| Formula | Space group | Functional | Net moment [μB/atom] |
|---|---|---|---|
| Mg-Au-Ga compound Mg$_{3}$Au$_{2}$Ga$_{3}$ | Cmcm | r2SCAN | 0.00 |